Calculations on tetragonal Zr$_{4}$InGe (P4/mcc) with MS-PBEl (remark: doubtful: it includes the strain energy of another functional's geometry) yield a heat of formation of -0.52 eV per atom.

Calculations on rhombohedral LaScTiRuO$_{6}$ (R3) with r2SCAN meta-GGA yield a heat of formation of -2.99 eV per atom.

With PET-OMat-S (machine-learned potential), we obtain for monoclinic Ba$_{2}$SiTeS$_{3}$ (Cc) a heat of formation of -1.46 eV per atom.

Calculations on monoclinic Y$_{3}$BiTe$_{2}$ (C2/m) with DFT (PBEsol) (remark: doubtful: it relaxed to a cell whose proportions differ from the given one's by over 8%) yield a heat of formation of -1.26 eV per atom.